Calculated properties

Compound	System	Theory	Remark	Result
the aqueous cleavage of the Si-O bond of Si(CH=CH2)(OH)2-OSiH3 (a cluster model of a low-k film or a silane's monolayer) by acid hydrolysis with H3O⁺	3 further explicit waters, etchant at 1 mol/L, associative path	ωB97M-V/SMD//B3LYP-D4	this method missed its lab check; the change with temperature is unreliable; a structure keeps a stray imaginary mode; probably too high, as the hydronium must stay beside the bond	overall free-energy barrier ΔG‡ (80 °C, largest climb from the reactants or any earlier minimum) 99.7 kJ/mol; log10 of the pseudo-first-order Eyring rate constant per bond in s⁻¹ at 80 °C and 1 mol/L etchant -1.9; overall free-energy barrier ΔG‡ (160 °C, largest climb from the reactants or any earlier minimum) 116.0 kJ/mol; log10 of the pseudo-first-order Eyring rate constant per bond in s⁻¹ at 160 °C and 1 mol/L etchant -1.0
Si-Si bond-breaking attack of OH⁻(aq) on the SiH(SiH3)2-SiH3 cluster model of silicon	3 additional explicit water molecules, 1 M etchant, associative mechanism	r²SCAN-D4/SMD//B3LYP-D4	this method missed its lab check	overall free-energy barrier ΔG‡ (25 °C, largest climb from the reactants or any earlier minimum) 67.7 kJ/mol; log10 of the pseudo-first-order Eyring rate constant per bond in s⁻¹ at 25 °C and 1 mol/L etchant 0.9